[transition-state theory on ωB97M-V//r2SCAN+rVV10] amorphous SiO₂ surface bearing 4.1 OH groups per nm², reaction O-[C6H15Si]* + HfCp(NMe2)3 → O-Hf(C5H5)(NMe2)2* + [C6H15Si]NMe2 (HfCp(NMe2)3 = (cyclopentadienyl)tris(dimethylamido)hafnium) at a full inhibitor layer of butyl(dimethylamino)dimethylsilane (bound by SiMe2(nBu)(NMe2) + H* → SiC6H15* + C2H7N; 2.1 per nm²), 1.45 nm² cell, gas at 10 Pa (remark: not checked against measurements; a higher saddle may lie on the way; a spectator ligand has slipped on or left its metal; from a constrained structure, not a true saddle; one patch of a glass that a learned potential made; the separated products may be too high; the slab has a lower form; with estimated vibrations): log10(r_net / s⁻¹) per site at 150 °C, competing reactions neglected = -29.5, log10(r_net / s⁻¹) per site at 250 °C, competing reactions neglected = -24.7, log10(r_net / s⁻¹) per site at 350 °C, competing reactions neglected = -21.4
[transition-state theory on ωB97M-V//r2SCAN+rVV10] hydroxylated monoclinic ZrO₂(1̄11) with 4.5 bridging OH nm⁻², reaction Ru(tmm)(CO)3 → Ru(tmm)(CO)2* + CO (Ru(tmm)(CO)3 = tricarbonyl(trimethylenemethane)ruthenium) at a full inhibitor layer of (dimethylamino)trimethylsilane (bound by SiMe3(NMe2) + H* → SiC3H9* + C2H7N; 3.0 per nm²), 1.33 nm² cell, gas at 10 Pa (remark: not checked against measurements; from a constrained structure, not a true saddle; the final products' energy is unknown; with estimated vibrations): log10(r_net / s⁻¹) per site at 150 °C, competing reactions neglected = -39.5, log10(r_net / s⁻¹) per site at 250 °C, competing reactions neglected = -32.1, log10(r_net / s⁻¹) per site at 350 °C, competing reactions neglected = -27.0
[transition-state theory on rev-vdW-DF2//r2SCAN+rVV10] clean Cu(111) surface, reaction Ru(EtCp)2 → C14H17Ru* + H* (by C-H scission; Ru(EtCp)2 = bis(ethylcyclopentadienyl)ruthenium) at a full inhibitor layer of 1-hexyne (bound by BuCCH → C6H9* + ½ H2; 6.1 per nm²), 1.48 nm² cell, gas at 10 Pa (remark: not checked against measurements; a surface atom is drawn up, over an unknown barrier; from a constrained structure, not a true saddle; the final products' energy is unknown; with estimated vibrations): log10(r_net / s⁻¹) per site at 150 °C, competing reactions neglected = -48.1, log10(r_net / s⁻¹) per site at 250 °C, competing reactions neglected = -39.0, log10(r_net / s⁻¹) per site at 350 °C, competing reactions neglected = -32.8
[transition-state theory on rev-vdW-DF2//r2SCAN+rVV10] amorphous HfO2 with 6.7 OH per nm², reaction PCl3 → PCl2* + Cl*, 1.19 nm² cell, gas at 10 Pa (remark: this method missed its lab check on sticking probabilities; an unconfirmed saddle; one patch of a glass that a learned potential made; other bonds change too; the product can fall back, so it assumes a further step that takes 1 s; with estimated vibrations): log10(r_net / s⁻¹) per site at 150 °C, competing reactions neglected = 1.9, log10(r_net / s⁻¹) per site at 250 °C, competing reactions neglected = 1.3, log10(r_net / s⁻¹) per site at 350 °C, competing reactions neglected = 0.3, log10(r_net / s⁻¹) per site at 450 °C, competing reactions neglected = -1.4
[transition-state theory on rev-vdW-DF2//r2SCAN+rVV10] Ge(100) (2×1) reconstructed surface with every dimer atom capped by one H, reaction SnCl4 → SnCl3* + Cl*, 1.28 nm² cell, gas at 10 Pa (remark: this method missed its lab check on sticking probabilities; a lower path may exist; with estimated vibrations): log10(r_net / s⁻¹) per site at 150 °C, competing reactions neglected = -11.1, log10(r_net / s⁻¹) per site at 250 °C, competing reactions neglected = -9.0, log10(r_net / s⁻¹) per site at 350 °C, competing reactions neglected = -7.6, log10(r_net / s⁻¹) per site at 450 °C, competing reactions neglected = -7.7
[transition-state theory on r2SCAN+rVV10] TiN(111), with a full layer of O in the places of the next N, and H on one O in three, reaction O-H* + Mo(MeCp)(CO)2(NO) → O-Mo(CO)2(NO)* + MeCpH (Mo(MeCp)(CO)2(NO) = dicarbonyl(methylcyclopentadienyl)(nitrosyl)molybdenum), 0.93 nm² cell, gas at 10 Pa (remark: this method missed its lab check on sticking probabilities; the path was followed in a higher electronic state): log10(r_net / s⁻¹) per site at 150 °C, competing reactions neglected = -8.9, log10(r_net / s⁻¹) per site at 250 °C, competing reactions neglected = -7.5, log10(r_net / s⁻¹) per site at 350 °C, competing reactions neglected = -6.6, log10(r_net / s⁻¹) per site at 450 °C, competing reactions neglected = -6.0
[transition-state theory on optB88-vdW//r2SCAN+rVV10] amorphous Si3N4 with 4.3 NH2 and 4.3 NH per nm², reaction [C6H5O]* + MoO2Cl2 → Cl* + [C6H5O]MoO2Cl at a full inhibitor layer of phenol (bound by phenol → C6H5O* + H*; 1.7 per nm²), less one molecule per cell,, 1.16 nm² cell, gas at 10 Pa (remark: not checked against measurements; its edge-sharing tetrahedra may be unusually reactive; one patch of a glass that a learned potential made; the slab has a lower form; with estimated vibrations): log10(r_net / s⁻¹) per site at 250 °C, competing reactions neglected = -7.2, log10(r_net / s⁻¹) per site at 400 °C, competing reactions neglected = -5.9, log10(r_net / s⁻¹) per site at 550 °C, competing reactions neglected = -5.1
[transition-state theory on HSE06-D3(BJ)//r2SCAN+rVV10] amorphous InGaZnO4 with 6.9 OH per nm², reaction [C4H9S]* + Ru(tmm)(CO)3 → [C4H9S]Ru(tmm)(CO)2* + CO (Ru(tmm)(CO)3 = tricarbonyl(trimethylenemethane)ruthenium) at a full inhibitor layer of butanethiol (bound by BuSH + OH* → C4H9S* + H2O; 5.2 per nm²), less one molecule per cell,, 1.16 nm² cell, gas at 10 Pa (remark: not checked against measurements; an unconfirmed saddle; one patch of a glass that a learned potential made; the separated products may be too high; the slab has a lower form; with estimated vibrations): log10(r_net / s⁻¹) per site at 150 °C, competing reactions neglected = -23.3, log10(r_net / s⁻¹) per site at 250 °C, competing reactions neglected = -19.0, log10(r_net / s⁻¹) per site at 350 °C, competing reactions neglected = -16.1
[transition-state theory on rev-vdW-DF2//r2SCAN+rVV10] clean W(110) surface, reaction Hf(OtBu)4 → C16H35HfO4* + H* (by C-H scission; Hf(OtBu)4 = tetrakis(tert-butoxo)hafnium) at a full inhibitor layer of butanal (bound by butanal → C4H7O* + ½ H2; 4.0 per nm²), 1.48 nm² cell, gas at 10 Pa (remark: not checked against measurements; assumes that the H is carried off; with estimated vibrations): log10(r_net / s⁻¹) per site at 150 °C, competing reactions neglected = -29.7, log10(r_net / s⁻¹) per site at 250 °C, competing reactions neglected = -25.4, log10(r_net / s⁻¹) per site at 350 °C, competing reactions neglected = -22.5
[transition-state theory on HSE06-D3(BJ)//r2SCAN+rVV10] amorphous WO₃ with 4.1 OH/nm² (model of the native oxide on W), reaction Hf(NMe2)4 → Hf(NMe2)3* + NMe2* (Hf(NMe2)4 = tetrakis(dimethylamido)hafnium), 1.46 nm² cell, gas at 10 Pa (remark: r2SCAN+rVV10 missed its lab check on sticking probabilities; a lower path may exist; one patch of a glass that a learned potential made; the product can fall back, so it assumes a further step that takes 1 s; with estimated vibrations): log10(r_net / s⁻¹) per site at 150 °C, competing reactions neglected = 0.3, log10(r_net / s⁻¹) per site at 250 °C, competing reactions neglected = -2.8, log10(r_net / s⁻¹) per site at 350 °C, competing reactions neglected = -5.4, log10(r_net / s⁻¹) per site at 450 °C, competing reactions neglected = -7.2
[transition-state theory on optB88-vdW//r2SCAN+rVV10] clean Ru(0001) surface, reaction HfCp(NMe2)3 → C11H22HfN3* + H* (by C-H scission; HfCp(NMe2)3 = (cyclopentadienyl)tris(dimethylamido)hafnium) at a full inhibitor layer of CF3COOH (bound by CF3COOH → C2O2F3* + ½ H2; 6.3 per nm²), less one molecule per cell,, 1.57 nm² cell, gas at 10 Pa (remark: not checked against measurements; a product has no bond to the surface, and might desorb; the adsorbed precursor is ionized, so this holds only at about one per cell; with estimated vibrations): log10(r_net / s⁻¹) per site at 150 °C, competing reactions neglected = -12.6, log10(r_net / s⁻¹) per site at 250 °C, competing reactions neglected = -11.6, log10(r_net / s⁻¹) per site at 350 °C, competing reactions neglected = -10.8
[transition-state theory on ωB97M-V//r2SCAN+rVV10] amorphous Al₂O₃ surface bearing 7.2 OH groups per nm², reaction butanal → C4H7O* + H* (as an enolate), 1.11 nm² cell, gas at 10 Pa (remark: r2SCAN+rVV10 missed its lab check on sticking probabilities; a by-product's leaving isn't counted; includes a surface proton's move; one patch of a glass that a learned potential made; the product can fall back, so it assumes a further step that takes 1 s; the slab has a lower form; with estimated vibrations): log10(r_net / s⁻¹) per site at 150 °C, competing reactions neglected = -10.7, log10(r_net / s⁻¹) per site at 250 °C, competing reactions neglected = -11.4, log10(r_net / s⁻¹) per site at 350 °C, competing reactions neglected = -11.9, log10(r_net / s⁻¹) per site at 450 °C, competing reactions neglected = -12.3
[transition-state theory on rev-vdW-DF2//r2SCAN+rVV10] amorphous Ta2O5 with 4.7 OH per nm², reaction C4H9S* + H2O → BuSH + OH* at a full inhibitor layer of butanethiol (bound by BuSH + OH* → C4H9S* + H2O; 3.1 per nm²), 1.27 nm² cell, gas at 10 Pa (remark: r2SCAN+rVV10 missed its lab check on layers' densities and losses; one patch of a glass that a learned potential made; the slab has a lower form): log10(r_net / s⁻¹) per site at 150 °C, competing reactions neglected = 3.9, log10(r_net / s⁻¹) per site at 250 °C, competing reactions neglected = 3.3, log10(r_net / s⁻¹) per site at 350 °C, competing reactions neglected = 2.9, log10(r_net / s⁻¹) per site at 450 °C, competing reactions neglected = 2.7
[transition-state theory on optB88-vdW//r2SCAN+rVV10] amorphous TiO₂ surface bearing 4.1 OH groups per nm², reaction [C2H3O2]* + MoO2Cl2 → Cl* + [C2H3O2]MoO2Cl* at a full inhibitor layer of acetic acid (bound by AcOH + OH* → C2H3O2* + H2O; 4.1 per nm²), less one molecule per cell,, 1.46 nm² cell, gas at 10 Pa (remark: not checked against measurements; from a constrained structure, not a true saddle; one patch of a glass that a learned potential made; the product can fall back, so it assumes a further step that takes 1 s; with estimated vibrations): log10(r_net / s⁻¹) per site at 250 °C, competing reactions neglected = -7.6, log10(r_net / s⁻¹) per site at 400 °C, competing reactions neglected = -9.0, log10(r_net / s⁻¹) per site at 550 °C, competing reactions neglected = -9.9
[transition-state theory on rev-vdW-DF2//r2SCAN+rVV10] clean Mo(110) surface, reaction MoCl5 → MoCl4* + Cl* at a full inhibitor layer of 3-hexyne (bound by hexyne → C6H9* + ½ H2; 3.3 per nm²), less one molecule per cell,, 1.54 nm² cell, gas at 10 Pa (remark: not checked against measurements; an unconfirmed saddle; other bonds change too; the product can fall back, so it assumes a further step that takes 1 s; with estimated vibrations): log10(r_net / s⁻¹) per site at 250 °C, competing reactions neglected = 3.8, log10(r_net / s⁻¹) per site at 400 °C, competing reactions neglected = 3.1, log10(r_net / s⁻¹) per site at 550 °C, competing reactions neglected = 2.5
[transition-state theory on optB88-vdW//r2SCAN+rVV10] Si(100)-(2×1), with one H on each dimer atom, reaction Si-H* + Ru(C6H6)(chd) → Si-Ru(chd)(C6H6·H)* (Ru(C6H6)(chd) = (benzene)(1,3-cyclohexadiene)ruthenium), 1.18 nm² cell, gas at 10 Pa (remark: r2SCAN+rVV10 missed its lab check on sticking probabilities; a higher saddle may lie on the way; a lower path may exist; an unconfirmed saddle; the product can fall back, so it assumes a further step that takes 1 s): log10(r_net / s⁻¹) per site at 150 °C, competing reactions neglected = -8.8, log10(r_net / s⁻¹) per site at 250 °C, competing reactions neglected = -10.0, log10(r_net / s⁻¹) per site at 350 °C, competing reactions neglected = -10.8, log10(r_net / s⁻¹) per site at 450 °C, competing reactions neglected = -11.4
[transition-state theory on r2SCAN+rVV10] NH₂/NH₃-terminated AlN(0001), with NH₂ on 3/4 and NH₃ on 1/4 of the topmost Al atoms, reaction N-H* + MoO2Cl2 → N-MoO2Cl* + HCl, 1.00 nm² cell, gas at 10 Pa (remark: this method missed its lab check on sticking probabilities; a higher saddle may lie on the way; a lower path may exist; includes a surface proton's move; other bonds change too; the adsorbed by-product has given its proton to another atom; the polar slab has an unscreened field; the saddle may be that of another motion): log10(r_net / s⁻¹) per site at 150 °C, competing reactions neglected = -1.0, log10(r_net / s⁻¹) per site at 250 °C, competing reactions neglected = -1.2, log10(r_net / s⁻¹) per site at 350 °C, competing reactions neglected = -1.3, log10(r_net / s⁻¹) per site at 450 °C, competing reactions neglected = -1.3
[transition-state theory on rev-vdW-DF2//r2SCAN+rVV10] Cu native-oxide surrogate, Cu₂O(100) with 5.6 bridging OH per square nanometer, reaction Ru(EtCp)2 → C14H17Ru* + H* (by C-H scission, and then H2O leaves to the gas; Ru(EtCp)2 = bis(ethylcyclopentadienyl)ruthenium) at a full inhibitor layer of acetylacetone (enol) (bound by Hacac + OH* → C5H7O2* + H2O; 2.8 per nm²), less one molecule per cell,, 1.43 nm² cell, gas at 10 Pa (remark: not checked against measurements; with estimated vibrations): log10(r_net / s⁻¹) per site at 150 °C, competing reactions neglected = -9.5, log10(r_net / s⁻¹) per site at 250 °C, competing reactions neglected = -7.9, log10(r_net / s⁻¹) per site at 350 °C, competing reactions neglected = -6.7
[transition-state theory on r2SCAN+rVV10] bare C54-TiSi2(001), reaction [C4H9S]* + Ru(tmm)(CO)3 → [C4H9S]Ru(tmm)(CO)2* + CO (Ru(tmm)(CO)3 = tricarbonyl(trimethylenemethane)ruthenium) at a full inhibitor layer of butanethiol (bound by BuSH → C4H9S* + H*; 5.1 per nm²), 1.57 nm² cell, gas at 10 Pa (remark: not checked against measurements; a structure isn't fully relaxed; from a constrained structure, not a true saddle; the final products' energy is unknown; the slab has a lower form; with estimated vibrations): log10(r_net / s⁻¹) per site at 150 °C, competing reactions neglected = -53.6, log10(r_net / s⁻¹) per site at 250 °C, competing reactions neglected = -43.8, log10(r_net / s⁻¹) per site at 350 °C, competing reactions neglected = -37.1
[transition-state theory on optB88-vdW//r2SCAN+rVV10] a-MoO₃ surface (4.1 OH nm⁻²) representing the native oxide of molybdenum, reaction Hf(NMe2)4 → Hf(NMe2)3* + NMe2* (Hf(NMe2)4 = tetrakis(dimethylamido)hafnium) at a full inhibitor layer of butanethiol (bound by BuSH + OH* → C4H9S* + H2O; 4.1 per nm²), less one molecule per cell,, 1.46 nm² cell, gas at 10 Pa (remark: not checked against measurements; from a constrained structure, not a true saddle; in the adsorbed product the ligand only bridges to the surface; one patch of a glass that a learned potential made; the product can fall back, so it assumes a further step that takes 1 s; with estimated vibrations): log10(r_net / s⁻¹) per site at 150 °C, competing reactions neglected = -2.1, log10(r_net / s⁻¹) per site at 250 °C, competing reactions neglected = -4.6, log10(r_net / s⁻¹) per site at 350 °C, competing reactions neglected = -6.5
[transition-state theory on HSE06-D3(BJ)//r2SCAN+rVV10] amorphous Si₂N₂O surface terminated with 1.7 NH₂, 3.4 OH and 3.4 NH groups per nm², reaction Ru(tmm)(CO)3 → Ru(tmm)(CO)2* + CO (Ru(tmm)(CO)3 = tricarbonyl(trimethylenemethane)ruthenium), 1.18 nm² cell, gas at 10 Pa (remark: r2SCAN+rVV10 missed its lab check on sticking probabilities; its edge-sharing tetrahedra may be unusually reactive; one patch of a glass that a learned potential made; the slab has a lower form; with estimated vibrations): log10(r_net / s⁻¹) per site at 150 °C, competing reactions neglected = -12.0, log10(r_net / s⁻¹) per site at 250 °C, competing reactions neglected = -9.7, log10(r_net / s⁻¹) per site at 350 °C, competing reactions neglected = -8.1, log10(r_net / s⁻¹) per site at 450 °C, competing reactions neglected = -7.0